[DFT (r2SCAN)] Y₃NiIn₃Sn₂(101̄0) in P6̄2m, film thickness 19.5 Å: DOS within ~0.2 eV of EF = 0.480 states/eV per atom
[r²SCAN+D3(BJ)] In4GaP4As in Imm2, (100) surface, 8.2 Å film: γ_surf = 0.8 J/m^2
[SevenNet-0+D3(BJ) (machine-learned potential)] Ag6GeSO8 in I41/amd, Mg substituting for Ag (4-fold site), 1 in 12: substitutional energy = -4.1 eV
[r²SCAN+rVV10] MnSe₂O₅(001) in C2/c, film thickness 7.6 Å: electron affinity = 2.9 eV
[DFT (PBEsol)] Ca4AgCuN2 in Amm2: atomic volume = 19 Å³/atom
[r²SCAN-L] Ti₅Fe₄Ga(101) in P4/mmm, film thickness 11.5 Å: DOS within ~0.2 eV of EF = 0.665 states/eV per atom
[PBEsol+DMFT] Ba₂TiMnSe₆(101̄0) in P3̄m1, film thickness 18.0 Å (remark: not the ground state): calculated E_gap = 0.0 eV
[AM05+SOC] Mg₂Y₄MnCrB₂ in I4/mmm: net spin moment = 0.5 Bohr magnetons per atom